Calculations on the strontium cadmium oxide SrCdO₂ [No. 123] (on the lattice of SrCaO2) with DFT-HSE06 yield a computed band gap of 1.2 eV.